Crystal, Space group, Case, Theory, Result
Ti3Pt7, C2/m, -, DFT (r2SCAN), cell volume per atom 15.2 Å3/atom
Cu2ZnGeTe2S2, Fmm2, -, HSE06+D3, formation energy from the elements -0.34 eV/atom
RbAu2Sb2, C2/m, -, r²SCAN+rVV10, formation energy from the elements -0.30 eV/atom
Ag2HgSnTeS3, Cm, Zn_{i} center, "the study of a defect (r²SCAN+rVV10, against HSE06's band edges)", "defect formation energy E_f (EF at midgap, most favorable chemical potentials) 1.25 eV; interstitial formation energy at mid-gap (elemental reference) -0.29 eV"
CoTe7Se8O32, P1, -, DFT (r2SCAN), cell volume per atom 15.6 Å3/atom
Mg15ZnSn16P32, I-4, -, r²SCANh, cell volume per atom 24.7 Å3/atom
AgGa15Bi8P8, C2, -, r²SCAN+rVV10, formation energy from the elements -0.15 eV/atom
Sr2InRuO6, C2/m, (20-1) surface, DFT (r2SCAN), surface energy γ 1.55 J/m²